AgAsO3 (space group C2/c, No. 15); r2SCAN + SOC; r2SCAN gap with the coupling: 1.04 eV